Calculated properties

[r²SCAN] tetragonal BaMoS₄ (I4₁/a), (001)-oriented surface, 8.1 Å thick film: E_vac − E_CBM = 4.41 eV
[PBE+D3(BJ)] rhombohedral CGe₂Si (R3m), (112̄0)-oriented surface, 5.3 Å thick film (remark: doubtful): density of states N(E) averaged over approximately EF ± 0.2 eV = 0.143 states/eV per atom